Computed values

Crystal; Space group; System; Theory; Calculated E_gap [eV]
CdPbF6; No. 148; on the lattice of MgPbF6; r2SCAN; 3.13
Ca2Pt5AuAl4; Cmmm; +1.5% uniaxial strain along [001]; HSE06; 0.00
YAgF4; No. 123; on the lattice of LaAgF4; HSE06; 4.72
stannite Cu2HgSiTe4; No. 121; -; HSE06; 0.84
Y2Se2Te; No. 71; -; r2SCAN; 1.85
LaPt3Cu2; No. 191; -; HSE06; 0.00
Fe2Pd; No. 65; -; HSE06; 0.00
ordered Cs0.25Rb0.75CN; No. 42; -; HSE06; 6.82